Computed values

| compound | system | theory | remark | result |
|---|---|---|---|---|
| Zn_6 on clean Ta-terminated θ-TaN(0001) | lowest-energy structure found, unreacted with the surface | r²SCAN+rVV10 | this method missed its lab check; a larger cell may hold a lower, longer shape; the program warned about an electronic state; the slab's magnetism may be an artefact | binding energy per atom against isolated adatoms (positive if bound) 0.00 eV; energy to detach one atom as an isolated adatom 0.05 eV; energy per atom relative to the bulk metal -0.58 eV; binding energy per atom against free atoms (positive if bound) 2.27 eV; energy to split into adsorbed clusters of 4 and 2 atoms 0.30 eV; energy to split into adsorbed clusters of 3 and 3 atoms 0.18 eV |
| W_2 cluster on uncovered β-Si3N4(0001) | lowest-energy structure found, unreacted with the surface | PBEsol | the same calculation in r2SCAN+rVV10 missed its lab check; an atom lies within the surface; the intact adatom is only metastable; rests on an intact structure that is metastable against reacting with the surface; the surface is metastable, as it has a lower form | binding energy per atom against isolated adatoms (positive if bound) 0.28 eV; energy to detach one atom as an isolated adatom 0.56 eV |
| a 4-atom Re cluster on Cu(111) | lowest form found, unreacted with the surface | PBEsol | the same calculation in r2SCAN+rVV10 missed its lab check | binding energy per atom against isolated adatoms (positive if bound) 2.86 eV; energy to detach one atom as an isolated adatom 4.37 eV; energy per atom relative to the bulk metal 2.60 eV; binding energy per atom against free atoms (positive if bound) 6.18 eV; energy to split into adsorbed clusters of 2 and 2 atoms 4.43 eV |
| a 3-atom Sb cluster on bare ZrN(100) | lowest form found, unreacted with the surface | PBEsol | the same calculation in r2SCAN+rVV10 missed its lab check | binding energy per atom against isolated adatoms (positive if bound) -0.20 eV; binding energy per atom against free atoms (positive if bound) 3.31 eV |